[a collision-limit estimate on r2SCAN-D4//PBE0-D3(BJ)] the gas-phase reaction GeH3(OtBu) → GeH2(OtBu) + H (remark: not checked against measurements): upper bound on log10(k∞/s⁻¹) at 200 °C = -19.7, upper bound on log10(k∞/s⁻¹) at 300 °C = -13.3, upper bound on log10(k∞/s⁻¹) at 400 °C = -8.8
[a collision-limit estimate on CCSD(T)//PBE0-D3(BJ)] the gas-phase reaction CuCl(C2Me2) → CuCl + butyne, C2Me2: 2-butyne, butyne: 2-butyne (remark: not checked against measurements): upper bound on log10(k∞/s⁻¹) at 200 °C = -3.5, upper bound on log10(k∞/s⁻¹) at 300 °C = 0.1, upper bound on log10(k∞/s⁻¹) at 400 °C = 2.6
[a collision-limit estimate on CCSD(T)//PBE0-D3(BJ)] the gas-phase reaction CaEt2 → CaEt + Et (remark: not checked against measurements): upper bound on log10(k∞/s⁻¹) at 200 °C = -1.7, upper bound on log10(k∞/s⁻¹) at 300 °C = 1.8, upper bound on log10(k∞/s⁻¹) at 400 °C = 4.4
[a collision-limit estimate on ωB97M(2)//PBE0-D3(BJ)] the gas-phase reaction In(NMe2)(OiPr)2 → In(OiPr)2 + NMe2 (remark: not checked against measurements): upper bound on log10(k∞/s⁻¹) at 200 °C = -6.5, upper bound on log10(k∞/s⁻¹) at 300 °C = -2.0, upper bound on log10(k∞/s⁻¹) at 400 °C = 1.2
[a collision-limit estimate on ωB97M-V//PBE0-D3(BJ)] gas-phase reaction Si(nBu)(NMe2)3 → Si(NMe2)3 + nBu (remark: not checked against measurements): upper bound on log10(k∞/s⁻¹) at 200 °C = -20.8, upper bound on log10(k∞/s⁻¹) at 300 °C = -13.4, upper bound on log10(k∞/s⁻¹) at 400 °C = -8.2
[a collision-limit estimate on ωB97M(2)//PBE0-D3(BJ)] gas-phase reaction ZrCl3(dmp) → ZrCl3 + dmp, dmp: 3-dimethylaminopropyl (remark: not checked against measurements): upper bound on log10(k∞/s⁻¹) at 200 °C = -20.3, upper bound on log10(k∞/s⁻¹) at 300 °C = -13.1, upper bound on log10(k∞/s⁻¹) at 400 °C = -8.1
[a collision-limit estimate on CCSD(T)//PBE0-D3(BJ)] the gas-phase reaction IrCl(cod) → IrCl + cod, cod: 1,5-cyclooctadiene (remark: not checked against measurements; spin-orbit coupling is treated only roughly): upper bound on log10(k∞/s⁻¹) at 200 °C = -29.5, upper bound on log10(k∞/s⁻¹) at 300 °C = -21.0, upper bound on log10(k∞/s⁻¹) at 400 °C = -15.0
[a collision-limit estimate on r2SCAN-D4//PBE0-D3(BJ)] gas-phase reaction TaCl4(hmds) → TaCl4 + hmds, hmds: bis(trimethylsilyl)amido (remark: not checked against measurements): upper bound on log10(k∞/s⁻¹) at 200 °C = -16.8, upper bound on log10(k∞/s⁻¹) at 300 °C = -10.1, upper bound on log10(k∞/s⁻¹) at 400 °C = -5.4
[a collision-limit estimate on ωB97M(2)//PBE0-D3(BJ)] gas-phase reaction GaCl2(NEtMe) → GaCl2 + NEtMe (remark: not checked against measurements): upper bound on log10(k∞/s⁻¹) at 200 °C = -15.6, upper bound on log10(k∞/s⁻¹) at 300 °C = -9.4, upper bound on log10(k∞/s⁻¹) at 400 °C = -5.1
[a collision-limit estimate on CCSD(T)//PBE0-D3(BJ)] gas-phase reaction WBr5 → WBr4 + Br (remark: not checked against measurements; spin-orbit coupling is treated only roughly): upper bound on log10(k∞/s⁻¹) at 200 °C = -4.7, upper bound on log10(k∞/s⁻¹) at 300 °C = -1.1, upper bound on log10(k∞/s⁻¹) at 400 °C = 1.5
[a collision-limit estimate on PBE0-D3(BJ)] gas-phase reaction Bi(iPr)Cl2 → BiCl2 + iPr (remark: not checked against measurements): upper bound on log10(k∞/s⁻¹) at 200 °C = -0.7, upper bound on log10(k∞/s⁻¹) at 300 °C = 2.8, upper bound on log10(k∞/s⁻¹) at 400 °C = 5.3
[a collision-limit estimate on ωB97M(2)//PBE0-D3(BJ)] the gas-phase reaction Zn(acac)2(PMe3) → Zn(acac)2 + PMe3, acac: acetylacetonato (remark: not checked against measurements; at the collision or kT/h limit): upper bound on log10(k∞/s⁻¹) at 300 °C = 13.1
[a collision-limit estimate on ωB97M-V//PBE0-D3(BJ)] gas-phase reaction GePhCl3 → GeCl3 + Ph (remark: not checked against measurements): upper bound on log10(k∞/s⁻¹) at 200 °C = -20.7, upper bound on log10(k∞/s⁻¹) at 300 °C = -13.7, upper bound on log10(k∞/s⁻¹) at 400 °C = -8.7
[a collision-limit estimate on ωB97M(2)//PBE0-D3(BJ)] gas-phase reaction Si(CH2tBu)F3 → SiF3 + CH2tBu (remark: not checked against measurements): upper bound on log10(k∞/s⁻¹) at 200 °C = -25.9, upper bound on log10(k∞/s⁻¹) at 300 °C = -17.9, upper bound on log10(k∞/s⁻¹) at 400 °C = -12.3
[a collision-limit estimate on ωB97M(2)//PBE0-D3(BJ)] the gas-phase reaction TeMeI → TeMe + I (remark: not checked against measurements; spin-orbit coupling is treated only roughly): upper bound on log10(k∞/s⁻¹) at 200 °C = -2.8, upper bound on log10(k∞/s⁻¹) at 300 °C = 0.3, upper bound on log10(k∞/s⁻¹) at 400 °C = 2.6
[a collision-limit estimate on CCSD(T)//PBE0-D3(BJ)] the gas-phase reaction ZnCl(OSiH3) → Zn(OSiH3) + Cl (remark: not checked against measurements): upper bound on log10(k∞/s⁻¹) at 200 °C = -31.3, upper bound on log10(k∞/s⁻¹) at 300 °C = -22.9, upper bound on log10(k∞/s⁻¹) at 400 °C = -17.0
[a collision-limit estimate on ωB97M(2)//PBE0-D3(BJ)] gas-phase reaction Ti(nPr)(NMe2)3 → Ti(NMe2)3 + nPr (remark: not checked against measurements): upper bound on log10(k∞/s⁻¹) at 200 °C = -9.1, upper bound on log10(k∞/s⁻¹) at 300 °C = -4.0, upper bound on log10(k∞/s⁻¹) at 400 °C = -0.5
[a collision-limit estimate on r2SCAN-D4//PBE0-D3(BJ)] gas-phase reaction Ti(CH2SiMe3)(NMe2)3 → Ti(NMe2)3 + CH2SiMe3 (remark: not checked against measurements): upper bound on log10(k∞/s⁻¹) at 200 °C = -9.5, upper bound on log10(k∞/s⁻¹) at 300 °C = -4.3, upper bound on log10(k∞/s⁻¹) at 400 °C = -0.6
[a collision-limit estimate on ωB97M(2)//PBE0-D3(BJ)] gas-phase reaction As(NHMe)3 → As(NHMe)2 + NHMe (remark: not checked against measurements): upper bound on log10(k∞/s⁻¹) at 200 °C = -11.0, upper bound on log10(k∞/s⁻¹) at 300 °C = -5.7, upper bound on log10(k∞/s⁻¹) at 400 °C = -2.0
[a collision-limit estimate on CCSD(T)//PBE0-D3(BJ)] gas-phase reaction PH2(OSiMe3) → PH2 + OSiMe3 (remark: not checked against measurements): upper bound on log10(k∞/s⁻¹) at 200 °C = -24.2, upper bound on log10(k∞/s⁻¹) at 300 °C = -16.7, upper bound on log10(k∞/s⁻¹) at 400 °C = -11.5
[a collision-limit estimate on PBE0-D3(BJ)] gas-phase reaction W(CO)5(CNMe) → W(CO)4(CNMe) + CO, CNMe: methyl isocyanide (remark: not checked against measurements): upper bound on log10(k∞/s⁻¹) at 200 °C = -2.4, upper bound on log10(k∞/s⁻¹) at 300 °C = 1.4, upper bound on log10(k∞/s⁻¹) at 400 °C = 4.1
[a collision-limit estimate on CCSD(T)//PBE0-D3(BJ)] gas-phase reaction Sr(OEt)2 → Sr(OEt) + OEt (remark: not checked against measurements): upper bound on log10(k∞/s⁻¹) at 200 °C = -24.4, upper bound on log10(k∞/s⁻¹) at 300 °C = -16.9, upper bound on log10(k∞/s⁻¹) at 400 °C = -11.7
[a collision-limit estimate on ωB97M-V//PBE0-D3(BJ)] gas-phase reaction GeMe2F2 → GeMeF2 + Me (remark: not checked against measurements): upper bound on log10(k∞/s⁻¹) at 200 °C = -19.0, upper bound on log10(k∞/s⁻¹) at 300 °C = -12.4, upper bound on log10(k∞/s⁻¹) at 400 °C = -7.8
[a collision-limit estimate on r2SCAN-D4//PBE0-D3(BJ)] gas-phase reaction Cr(CO)5(thf) → Cr(CO)4(thf) + CO, thf: tetrahydrofuran (remark: not checked against measurements): upper bound on log10(k∞/s⁻¹) at 200 °C = 1.7, upper bound on log10(k∞/s⁻¹) at 300 °C = 4.6, upper bound on log10(k∞/s⁻¹) at 400 °C = 6.6
[a collision-limit estimate on PBE0-D3(BJ)] gas-phase reaction SnH2I2 → SnH2I + I (remark: not checked against measurements): upper bound on log10(k∞/s⁻¹) at 200 °C = -11.5, upper bound on log10(k∞/s⁻¹) at 300 °C = -6.5, upper bound on log10(k∞/s⁻¹) at 400 °C = -3.1
[a collision-limit estimate on r2SCAN-D4//PBE0-D3(BJ)] the gas-phase reaction Co(CO)2(NO)(PEt3) → Co(CO)2(NO) + PEt3 (remark: not checked against measurements; the functionals disagree widely; the program warned about an electronic state): upper bound on log10(k∞/s⁻¹) at 200 °C = -4.5, upper bound on log10(k∞/s⁻¹) at 300 °C = -0.2, upper bound on log10(k∞/s⁻¹) at 400 °C = 2.8
[a collision-limit estimate on PBE0-D3(BJ)] the gas-phase reaction GeCl3(NC4H8) → GeCl3 + NC4H8, NC4H8: pyrrolidino (remark: not checked against measurements): upper bound on log10(k∞/s⁻¹) at 200 °C = -11.0, upper bound on log10(k∞/s⁻¹) at 300 °C = -5.5, upper bound on log10(k∞/s⁻¹) at 400 °C = -1.7
[a collision-limit estimate on CCSD(T)//PBE0-D3(BJ)] gas-phase reaction ZnCl(NHiPr) → ZnCl + NHiPr (remark: not checked against measurements): upper bound on log10(k∞/s⁻¹) at 200 °C = -18.5, upper bound on log10(k∞/s⁻¹) at 300 °C = -12.0, upper bound on log10(k∞/s⁻¹) at 400 °C = -7.4
[a collision-limit estimate on ωB97M-V//PBE0-D3(BJ)] the gas-phase reaction CuBr2 → CuBr + Br (remark: not checked against measurements): upper bound on log10(k∞/s⁻¹) at 200 °C = -4.6, upper bound on log10(k∞/s⁻¹) at 300 °C = -1.0, upper bound on log10(k∞/s⁻¹) at 400 °C = 1.6
[a collision-limit estimate on r2SCAN-D4//PBE0-D3(BJ)] gas-phase reaction [Li(OEt)]2 → 2 Li(OEt) (remark: not checked against measurements): upper bound on log10(k∞/s⁻¹) at 200 °C = -7.5, upper bound on log10(k∞/s⁻¹) at 300 °C = -2.9, upper bound on log10(k∞/s⁻¹) at 400 °C = 0.4
[a collision-limit estimate on CCSD(T)//PBE0-D3(BJ)] gas-phase reaction ZrMeCl3 → ZrMeCl2 + Cl (remark: not checked against measurements): upper bound on log10(k∞/s⁻¹) at 200 °C = -36.8, upper bound on log10(k∞/s⁻¹) at 300 °C = -27.3, upper bound on log10(k∞/s⁻¹) at 400 °C = -20.7
[a collision-limit estimate on r2SCAN-D4//PBE0-D3(BJ)] the gas-phase reaction Be(NEt2)2 → Be(NEt2) + NEt2 (remark: not checked against measurements): upper bound on log10(k∞/s⁻¹) at 200 °C = -24.3, upper bound on log10(k∞/s⁻¹) at 300 °C = -16.6, upper bound on log10(k∞/s⁻¹) at 400 °C = -11.2